DFT results

## first intermediate (IM1) of the aqueous AlCl2(H2O)-PH2 + H3PO4 reaction (Al–P cleavage, AlP cluster model), 3 further explicit waters, etchant at 1 mol/L, a path on which the metal first binds the new group; at this point: with the bond whole and no new group other than water on the metal
B3LYP-D4/C-PCM results
Al–P(leaving group) distance: 2.559 Å